[HISS] monoclinic Ir3Cu (C2/m), neutral copper on the iridium site (next to 4 Cu and 8 Ir), supercell of 36 atoms: density of states within about 0.4 eV of the Fermi level = 0.481 states/eV per atom
[DFT (r2SCAN)] tetragonal Ba3Ni2O6 (I4/mmm), (101) facet, 11.4 Å thin film: density of states within about 0.2 eV of the Fermi level = 0.282 states/eV per atom, spin polarisation near the Fermi level = 7.63 %, largest spin moment on one atom = 1.723 μB
[DFT (PBEsol)] ZrAuCu (P-6m2), Pd substituting for Au, 11.1% Pd: density of states within about 0.4 eV of the Fermi level = 0.646 states/eV per atom
[MACE-MPA-0 (machine-learned potential)] CdSnCl6 (R-3): formation energy = -1.1 eV per atom
[vdW-DF-cx] triclinic Ge2SbSe3 (P-1): density of states within about 0.4 eV of the Fermi level = 0.238 states/eV per atom
[DFT (r2SCAN)] rhombohedral Y8C3NS4 (R-3m): lattice constant a = 7.390 Å, lattice constant c = 18.93 Å
[DFT (r2SCAN)] RhZnSb (F-43m), Bi substituting for Sb, 1 in 8: lattice constant a = 6.098 Å, mean distance from the doped site to its 4 nearest neighbours = 2.722 Å, change in volume per atom = 1.075 %
[DFT (r2SCAN)] In4ClI3 (Cmmm): lattice constant a = 9.581 Å, lattice constant b = 13.67 Å, lattice constant c = 4.872 Å
[DFT (r2SCAN)] rhombohedral Mo2GaC (R3m), (11-20) facet, 9.0 Å thin film: work function = 4.0 eV
[hybrid DFT (HSE06)] orthorhombic Sr2Pt5Ag5 (Pmmm), lithium-for-silver substitution (12-fold site), 1 out of 10: substitution energy = -0.7 eV
[GAM] monoclinic ScCu4In3O8 (P2/m), neutral indium monovacancy (site 2 of 3), pure-element reservoirs, 32-atom supercell (remark: doubtful: it includes the strain energy of another functional's geometry): formation energy = 6.2 eV
[PET-OMAD-S (machine-learned potential)] orthorhombic BaZnInGa2 (Imm2): shear modulus (Hill average) = 29.16 GPa, Young's modulus (Hill average) = 72.53 GPa, Poisson's ratio (Hill average) = 0.244, longitudinal speed of sound in a polycrystal = 3.611 km/s, transverse speed of sound in a polycrystal = 2.102 km/s, elastic Debye temperature = 244.1 K
[TASK] PdNi4S8 (F-43m), (001) surface, 14.2 Å film: work function = 5.4 eV
[DFT (r2SCAN)] orthorhombic sodium bifluoride (NaHF2) (Pnnm), magnesium-for-sodium substitution, 1 out of 8: substitution energy = 2.0 eV
[N12] cubic InCr4CoSe8 (F-43m), neutral interstitial copper, pure-element reservoirs, 28-atom supercell (remark: doubtful: it includes the strain energy of another functional's geometry): formation energy = 0.8 eV
[GAM] monoclinic ferrous pyrophosphate (Fe2P2O7) (P21/c): largest spin moment on one atom = 3.649 μB